When VZrCSi (space group P4/mmm) (on the lattice of HfZrCSi) is calculated with DFT-r2SCAN, the net spin moment is 0.21 μB/atom.